{"compound": "nickel metavanadate", "space_group": "C2/m", "system": "gap: HSE06, wavelength: 193, period: 100, width: 30, height: 180", "method": "r2SCAN+U with the gap of HSE06, with independent particles", "film n at 193 nm": 2.21, "film extinction coefficient at 193 nm": 1.18}
{"compound": "yttrium dibromide", "space_group": "I4/mmm", "system": "gap: HSE06, wavelength: 193, period: 100, width: 30, height: 150", "method": "r2SCAN, with independent particles", "film n at 193 nm": 2.86, "film extinction coefficient at 193 nm": 1.23}
{"compound": "ordered CoFe2Te0.5Se2.5", "space_group": "Pm", "system": "gap: HSE06, wavelength: 193, period: 100, width: 30, height: 150", "method": "r2SCAN with the gap of HSE06, with independent particles", "film n at 193 nm": 2.17, "film extinction coefficient at 193 nm": 1.11}
{"compound": "GaSnNbO6", "space_group": "I-4", "system": "gap: HSE06, wavelength: 193, period: 100, width: 30, height: 150", "method": "r2SCAN with the gap of HSE06, with independent particles", "film n at 193 nm": 2.07, "film extinction coefficient at 193 nm": 1.20}
{"compound": "brannerite-type zinc metavanadate", "system": "gap: HSE06, wavelength: 193, period: 100, width: 30, height: 150", "method": "r2SCAN with the gap of HSE06, with independent particles", "film n at 193 nm": 2.04, "film extinction coefficient at 193 nm": 1.17}
{"compound": "Mg2TaN3", "space_group": "C2/c", "system": "gap: HSE06, wavelength: 193, period: 100, width: 30, height: 150", "method": "r2SCAN with the gap of HSE06, with independent particles", "film n at 193 nm": 1.84, "film extinction coefficient at 193 nm": 1.27}
{"compound": "AgGaI4", "space_group": "I-4", "system": "gap: HSE06, wavelength: 193, period: 100, width: 30, height: 150", "method": "r2SCAN with the gap of HSE06, with independent particles", "film n at 193 nm": 2.32, "film extinction coefficient at 193 nm": 1.03}
{"compound": "CaDyTiNbO4N2", "space_group": "Pc", "system": "gap: HSE06, wavelength: 193, period: 100, width: 30, height: 150", "method": "r2SCAN with the gap of HSE06, with independent particles", "film n at 193 nm": 2.15, "film extinction coefficient at 193 nm": 1.17}